{"formula": "SrCdSbF (1 0 0) surface", "sg": "P4/nmm", "case": "slab thickness = 6.6 Å", "xc": "RPBE", "surface energy γ [J m⁻²]": 0.53}
{"formula": "Ti2NbVO8", "sg": "P1", "xc": "PET-OMat-S (machine-learned potential)", "Voigt–Reuss–Hill shear modulus [GPa]": 82.17, "modulus of elasticity (Hill average) [GPa]": 210.4, "largest normal-mode wavenumber at the simulation cell's Brillouin-zone center [cm⁻¹]": 779.8, "formation energy referenced to the Pc phases of TiVO4 and TiNbO4 [meV atom⁻¹]": -77.87, "Hill-averaged Poisson ratio": 0.280, "polycrystalline longitudinal sound velocity [km/s]": 7.725}
{"formula": "pyrite-type PtP2 (0 0 1) surface", "sg": "Pa-3", "case": "slab thickness = 11.4 Å", "xc": "DFT (PBEsol)", "average distance from each atom to its closest neighbor [angstrom]": 2.235, "separation of the film's two opposite outermost atomic planes [angstrom]": 9.645, "shortest interatomic distance d_min [angstrom]": 2.176}
{"formula": "ordered W0.5Mo0.5Te2", "sg": "Pmma", "case": "nanosheet, 2-layer-thick film", "xc": "DFT (r2SCAN)", "conduction band minimum below the vacuum level [eV]": 3.77}
{"formula": "tetragonal γ-LiAlO2", "case": "neutral native aluminum interstitial, 32 atoms per supercell", "xc": "DFT (PBEsol)", "maximum change in position of a host atom [angstrom]": 2.525}
{"formula": "InGaAlAs3 (11-20) surface", "sg": "P3m1", "case": "slab thickness = 6.2 Å", "xc": "SevenNet-0 (machine-learned potential)", "surface energy γ [J m⁻²]": 0.48}
{"formula": "Hg2PBr", "sg": "R3m", "xc": "DFT (PBEsol)", "a-axis length [angstrom]": 4.312, "length of lattice vector c [angstrom]": 21.92, "crystal density [g/cm³]": 7.230, "average distance from each atom to its closest neighbor [angstrom]": 2.563, "shortest interatomic distance d_min [angstrom]": 2.433}
{"formula": "zinc blende Sn0.5Ge0.5", "case": "boron substituting for tin, sublattice concentration 1/16", "xc": "optB88-vdW", "remark": "doubtful: it includes the strain energy of another functional's geometry", "ΔE_sub [eV]": 1.23}